Computed values

transition-state theory on optB88-vdW//r²SCAN+rVV10 predicts that RuO4 adsorbed on a full inhibitor layer of hexanethiol (bound by HexSH → C6H13S* + ½ H2; 6.1 per nm²), less one molecule per cell, on bare Cu(111) surface (A = 1.48 nm² per cell) (remark: not checked against measurements; with estimated vibrations) has an Arrhenius activation energy Ea,des for desorption of the intact molecule, T = 250 °C of 2.52 eV, a base-10 logarithm of the rate constant for desorption of the intact molecule in s⁻¹ at 150 °C of -13.1, a base-10 logarithm of the rate constant for desorption of the intact molecule in s⁻¹ at 250 °C of -7.3 and a base-10 logarithm of the rate constant for desorption of the intact molecule in s⁻¹ at 350 °C of -3.4.

transition-state theory on rev-vdW-DF2//r²SCAN+rVV10 gives H2O adsorbed on a full inhibitor layer of bis(dimethylamino)dimethylsilane (bound by SiMe2(NMe2)2 → SiC6H17N2* + ½ H2; 1.9 per nm²) on bare Ru(0001) surface (A = 1.57 nm² per cell) (remark: r2SCAN+rVV10 missed its lab check on layers' densities and losses; the reference surface relaxed to a lower form) an Arrhenius activation energy Ea,des for desorption of the intact molecule, T = 250 °C of 0.24 eV, a base-10 logarithm of the rate constant for desorption of the intact molecule in s⁻¹ at 150 °C of 12.1, a base-10 logarithm of the rate constant for desorption of the intact molecule in s⁻¹ at 250 °C of 12.6 and a base-10 logarithm of the rate constant for desorption of the intact molecule in s⁻¹ at 350 °C of 13.0.

transition-state theory on ωB97M-V//r²SCAN+rVV10 predicts that tetrakis(dimethylamido)hafnium adsorbed on a full inhibitor layer of bis(dimethylamino)dimethylsilane (bound by SiMe2(NMe2)2 + H* → SiC4H12N* + C2H7N; 1.7 per nm²) on amorphous HfO₂ with 6.7 OH per 100 Å² of surface (A = 1.19 nm² per cell) (remark: not checked against measurements; one patch of a glass that a learned potential made; with estimated vibrations) has an Arrhenius activation energy Ea,des for desorption of the intact molecule, T = 250 °C of 0.93 eV, a base-10 logarithm of the rate constant for desorption of the intact molecule in s⁻¹ at 150 °C of 8.0, a base-10 logarithm of the rate constant for desorption of the intact molecule in s⁻¹ at 250 °C of 10.1 and a base-10 logarithm of the rate constant for desorption of the intact molecule in s⁻¹ at 350 °C of 11.6.

transition-state theory on rev-vdW-DF2//r²SCAN+rVV10 predicts that pivalic acid adsorbed on amorphous SiO₂ with 4.1 OH per 100 Å² of surface (A = 1.45 nm² per cell) (remark: not checked against measurements; one patch of a glass that a learned potential made; the slab has a lower form) has an Arrhenius activation energy Ea,des for desorption of the intact molecule, T = 250 °C of 1.13 eV, a base-10 logarithm of the rate constant for desorption of the intact molecule in s⁻¹ at 150 °C of 5.1, a base-10 logarithm of the rate constant for desorption of the intact molecule in s⁻¹ at 250 °C of 7.7, a base-10 logarithm of the rate constant for desorption of the intact molecule in s⁻¹ at 350 °C of 9.5 and a base-10 logarithm of the rate constant for desorption of the intact molecule in s⁻¹ at 450 °C of 10.7.

transition-state theory on r²SCAN+rVV10 gives MoOF4 adsorbed on TiN(111) terminated by a full O overlayer where the next N plane would sit, with one H per three O (A = 0.93 nm² per cell) (remark: not checked against measurements; crowded by its periodic images; the adsorbed molecule is an ion) an Arrhenius activation energy Ea,des for desorption of the intact molecule, T = 250 °C of 1.72 eV, a log10 of the attempt frequency for molecular desorption in s⁻¹ at 250 °C of 17.1, a base-10 logarithm of the rate constant for desorption of the intact molecule in s⁻¹ at 150 °C of -3.4, a base-10 logarithm of the rate constant for desorption of the intact molecule in s⁻¹ at 250 °C of 0.5, a base-10 logarithm of the rate constant for desorption of the intact molecule in s⁻¹ at 350 °C of 3.2 and a base-10 logarithm of the rate constant for desorption of the intact molecule in s⁻¹ at 450 °C of 5.1.

transition-state theory on optB88-vdW//r²SCAN+rVV10 gives hexanethiol adsorbed on bare W(110) (1.13 nm² cell) (remark: not checked against measurements) an Arrhenius activation energy Ea,des for desorption of the intact molecule, T = 250 °C of 1.95 eV, a base-10 logarithm of the rate constant for desorption of the intact molecule in s⁻¹ at 150 °C of -4.3, a base-10 logarithm of the rate constant for desorption of the intact molecule in s⁻¹ at 250 °C of 0.2, a base-10 logarithm of the rate constant for desorption of the intact molecule in s⁻¹ at 350 °C of 3.2 and a base-10 logarithm of the rate constant for desorption of the intact molecule in s⁻¹ at 450 °C of 5.3.

transition-state theory on optB88-vdW//r²SCAN+rVV10 predicts that H2 adsorbed on Cu2O(100) with 5.6 bridging OH per nm² (a model of copper's native oxide), carrying the product of Mo(CO)6 → Mo(CO)5* + CO (1.43 nm² cell) (remark: not checked against measurements) has an Arrhenius activation energy Ea,des for desorption of the intact molecule, T = 250 °C of 0.01 eV, a base-10 logarithm of the rate constant for desorption of the intact molecule in s⁻¹ at 150 °C of 11.9, a base-10 logarithm of the rate constant for desorption of the intact molecule in s⁻¹ at 250 °C of 11.9, a base-10 logarithm of the rate constant for desorption of the intact molecule in s⁻¹ at 350 °C of 11.9 and a base-10 logarithm of the rate constant for desorption of the intact molecule in s⁻¹ at 450 °C of 11.9.

transition-state theory on r²SCAN+rVV10 gives MoO2Cl2 adsorbed on a full inhibitor layer of pinacolborane (bound by HBpin + H* → BC6H12O2* + H2; 1.7 per nm²), less one molecule per cell, on amorphous Si₃N₄ with 4.3×10¹⁴ cm⁻² NH₂ and 4.3×10¹⁴ cm⁻² NH (A = 1.16 nm² per cell) (remark: not checked against measurements; one patch of a glass that a learned potential made; the slab has a lower form; with estimated vibrations) an Arrhenius activation energy Ea,des for desorption of the intact molecule, T = 400 °C of 1.50 eV, a log10 of the attempt frequency for molecular desorption in s⁻¹ at 400 °C of 17.5, a base-10 logarithm of the rate constant for desorption of the intact molecule in s⁻¹ at 250 °C of 3.0, a base-10 logarithm of the rate constant for desorption of the intact molecule in s⁻¹ at 400 °C of 6.3 and a base-10 logarithm of the rate constant for desorption of the intact molecule in s⁻¹ at 550 °C of 8.3.

transition-state theory on ωB97M-V//r²SCAN+rVV10 predicts that tetrakis(dimethylamido)molybdenum adsorbed on amorphous Al₂O₃ with 7.2 OH per 100 Å² of surface (A = 1.11 nm² per cell) (remark: not checked against measurements; a lower, reacted state exists; a structure isn't fully relaxed; one patch of a glass that a learned potential made; the slab has a lower form) has an Arrhenius activation energy Ea,des for desorption of the intact molecule, T = 250 °C of 1.48 eV, a base-10 logarithm of the rate constant for desorption of the intact molecule in s⁻¹ at 150 °C of 4.3, a base-10 logarithm of the rate constant for desorption of the intact molecule in s⁻¹ at 250 °C of 7.6, a base-10 logarithm of the rate constant for desorption of the intact molecule in s⁻¹ at 350 °C of 9.9 and a base-10 logarithm of the rate constant for desorption of the intact molecule in s⁻¹ at 450 °C of 11.5.

transition-state theory on optB88-vdW//r²SCAN+rVV10 predicts that ethanol adsorbed on bare Pt(111) surface (A = 1.07 nm² per cell) (remark: not checked against measurements; its electronic state is in doubt) has an Arrhenius activation energy Ea,des for desorption of the intact molecule, T = 250 °C of 0.61 eV, a base-10 logarithm of the rate constant for desorption of the intact molecule in s⁻¹ at 150 °C of 9.1, a base-10 logarithm of the rate constant for desorption of the intact molecule in s⁻¹ at 250 °C of 10.5, a base-10 logarithm of the rate constant for desorption of the intact molecule in s⁻¹ at 350 °C of 11.5 and a base-10 logarithm of the rate constant for desorption of the intact molecule in s⁻¹ at 450 °C of 12.1.

transition-state theory on optB88-vdW//r²SCAN+rVV10 predicts that MoCl5 adsorbed on a full inhibitor layer of acetylacetone (enol) (bound by Hacac → C5H7O2* + ½ H2; 3.3 per nm²) on bare Mo(110) surface (A = 1.54 nm² per cell) (remark: not checked against measurements; each molecule is taken to wait as the bound ion; the adsorbed precursor is ionized, so this holds only at about one per cell; with estimated vibrations) has an Arrhenius activation energy Ea,des for desorption of the intact molecule, T = 400 °C of 1.56 eV, a base-10 logarithm of the rate constant for desorption of the intact molecule in s⁻¹ at 250 °C of 1.8, a base-10 logarithm of the rate constant for desorption of the intact molecule in s⁻¹ at 400 °C of 5.2 and a base-10 logarithm of the rate constant for desorption of the intact molecule in s⁻¹ at 550 °C of 7.3.

transition-state theory on ωB97M-V//r²SCAN+rVV10 predicts that HfCl4 adsorbed on a full inhibitor layer of pyridine (bound by pyridine + H* → C5H6N*; 1.4 per nm²), less one molecule per cell, on amorphous TiO₂ with 4.1 OH per 100 Å² of surface (A = 1.46 nm² per cell) (remark: not checked against measurements; one patch of a glass that a learned potential made; with estimated vibrations) has an Arrhenius activation energy Ea,des for desorption of the intact molecule, T = 250 °C of 2.53 eV, a base-10 logarithm of the rate constant for desorption of the intact molecule in s⁻¹ at 150 °C of -12.0, a base-10 logarithm of the rate constant for desorption of the intact molecule in s⁻¹ at 250 °C of -6.2 and a base-10 logarithm of the rate constant for desorption of the intact molecule in s⁻¹ at 350 °C of -2.3.

transition-state theory on optB88-vdW//r²SCAN+rVV10 predicts that tetrakis(dimethylamido)hafnium adsorbed on a full inhibitor layer of acetic acid (bound by AcOH + OH* → C2H3O2* + H2O; 3.8 per nm²), less one molecule per cell, on amorphous-like RuO₂ layer on Ru(0001) with 3.8 surface OH per nm² (modelling Ru's native oxide) (A = 1.57 nm² per cell) (remark: not checked against measurements; a better pose may have been missed; its electronic state is in doubt; one patch of a glass that a learned potential made; the reference layer relaxed to a lower form; with estimated vibrations) has an Arrhenius activation energy Ea,des for desorption of the intact molecule, T = 250 °C of 1.18 eV, a base-10 logarithm of the rate constant for desorption of the intact molecule in s⁻¹ at 150 °C of 5.0, a base-10 logarithm of the rate constant for desorption of the intact molecule in s⁻¹ at 250 °C of 7.7 and a base-10 logarithm of the rate constant for desorption of the intact molecule in s⁻¹ at 350 °C of 9.5.